{"compound": "CH3(ads) on Rh(211) with an initial EtCp coverage of 1.7 per nm²", "system": "cell cross-section 1.78 nm^2", "method": "rev-vdW-DF2", "shortest C-Rh distance (adsorbate C, surface Rh) [Å]": 2.10, "shortest H-Rh distance (adsorbate H, surface Rh) [Å]": 1.93, "longest C–H bond in the adsorbed species [Å]": 1.15}